Crystal, Space group, System, Method, Remark, Result
conversion of the ring species cyclo[CH(SiH2)CHCHCHCH]* to cyclo[CH(SiH)CHCHCHCH]* with release of H* onto Ni/Si-terminated NiSi(111), -, -, r²SCAN+rVV10//rev-vdW-DF2, not checked against measurements, ΔE of reaction with adsorbates at infinite separation -0.40 eV
Si substituting for Co at the coincidence interface of B20 CoSi(001) with TiN(001), -, "substituting on the most open Co site, one antisite atom per 0.77 nm², matched at 4:9 surface cells, rotated by 0°, TiN strained by -2.4% and -2.4%", r2SCAN, "not checked against measurements; an idealized interface, with no sites tried inside the TiN; the host has moments that may be an artifact; the interface was relaxed in a higher electronic state; the antisite atom relaxes over 1 Å off that site", "solute binding energy relative to a substitutional site in bulk CoSi, negative if bound -1.70 eV"
gaseous Mo((CH3)3CNH)Cl3, -, -, PBE0-D3(BJ)//ωB97X-D3(BJ), "the singlet is spin-contaminated, so the true gap may be twice this", S–T gap (E_singlet − E_triplet) 29.7 kJ/mol
perovskite NaTaO3, -, "(001) film at -2% biaxial strain, space group Pnma, pseudocubic axes a ≤ b, single domain at 0 K and fixed strain", PBEsol, the same calculation in r2SCAN+rVV10 missed its lab check; the soft mode is very sensitive to the pseudopotentials, out-of-plane differential permittivity averaged over fields from −1 to +1 MV/cm 216; out-of-plane induced polarization at 1 MV/cm 19.02 μC/cm²; energy density ∫E dP on charging to 1 MV/cm along the surface normal 5.19 J/cm³
wurtzite ZnO, P63mc, "Mo_Zn center, +4 charge state, 1 × 10²⁰ defects per cm³, excluding scattering by free carriers, isotropic average", PBEsol (partly with r²SCAN force constants) + T-matrix and Boltzmann transport, "the same calculation in r2SCAN missed its lab check on dopants that give free carriers; the defect's scattering is probably a little low; the change in the bonds probably reaches beyond the atoms calculated; rough, as a distortion around the defect is nearly unstable", phonon thermal conductivity at 300 K with defect-induced force-constant changes but no mass difference 17.1 W/m-K
the reaction CH3CHOH* → CH2CHOH* + H* on Ru(0001), -, -, rev-vdW-DF2, this method missed its lab check, E_a from the adsorbed reactant 0.44 eV
Mo(OH) adsorbed on the Si-terminated Mo5Si3(110) surface, -, -, optB88-vdW//rev-vdW-DF2, the same calculation in rev-vdW-DF2 missed its lab check, "energy of formation from Mo(s), H2O(g) and H2(g) -0.14 eV"
polar Pca2_1 Hf0.5Zr0.5O2(111) slab between the (0001) faces of two ruthenium electrodes shorted together, -, "6 cation planes thick, ordered alloy, hcp Ru strained to fit the film, abrupt single-domain model, polarization counted from cubic fluorite, with 1/2 O removed for each outermost cation at its top interface, polarized toward the top interface, at the interface that the polarization points away from", r²SCAN+rVV10, not checked against measurements, areal density of contacts between oxygen in the film and ruthenium in the electrode 11.0 per nm²; min. contact length (film O to electrode Ru) 1.98 Å; mean contact distance between the film's oxygen and the electrode's ruthenium atoms 2.19 Å; areal density of contacts between zirconium in the film and ruthenium in the electrode 17.7 per nm²; min. contact length (film Zr to electrode Ru) 2.93 Å; mean contact distance between the film's zirconium and the electrode's ruthenium atoms 3.42 Å
reaction W(CO)5(OH2)(g) → W(CO)4(OH2)(g) + CO(g), -, -, B2GP-PLYP-D3(BJ)//ωB97X-D3(BJ), not checked against measurements, bond dissociation energy D_0 1.75 eV
MeSH adsorbed on amorphous SiO2 with 4.1 OH per nm², -, "adsorbed without dissociation, 0.69/nm²", ωB97M-V//r²SCAN+rVV10, "the same calculation in r2SCAN+rVV10 missed its lab check; one small patch, and a learned potential made the glass; the surface is metastable, as it has a lower form", "E_slab+ads − E_slab − E_ads,free -0.63 eV"
Si2 W1, I4/mmm, "Sn_W center, Δμ_i ≤ 0 and vacancy E_f ≥ 0 as the only bounds on the rich limits, no limits from other compounds", optB86b-vdW on r²SCAN geometries, not checked against measurements; may not be converged with the cell's size, "Sn impurity formation energy in the W-rich limit, referenced to bulk Sn 5.87 eV; Sn impurity formation energy in the Si-rich limit, referenced to bulk Sn 4.95 eV"
Pb1 Pd1 Y1, P-62m, relaxed using the r2SCAN functional, PBEsol, -, ⟨v_F⟩ 4.88 ×10⁵ m/s